First-principles data

| formula | functional | result |
|---|---|---|
| Al(N(CH3)2)Cl adsorbed on Al-terminated γ-TiAl(110) | rev-vdW-DF2 | shortest Al–Ti bond length between adsorbate and surface 2.62 Å; shortest bond from adsorbate Al to surface Al 2.74 Å; shortest N–Al bond length between adsorbate and surface 2.02 Å; Al–N bond distance in the adsorbate 1.97 Å; C–N bond distance in the adsorbate 1.48 Å; Al–Cl bond distance in the adsorbate 2.17 Å |
| Al(N(CH$_3$)$_2$)Br on the Al-terminated Al$_3$Ti(110) surface | rev-vdW-DF2 | shortest Al–Ti bond length between adsorbate and surface 2.62 Å; shortest bond from adsorbate Al to surface Al 2.77 Å; shortest N–Al bond length between adsorbate and surface 2.04 Å; Al–Br bond distance in the adsorbate 2.34 Å; Al–N bond distance in the adsorbate 1.96 Å; C–N bond distance in the adsorbate 1.48 Å |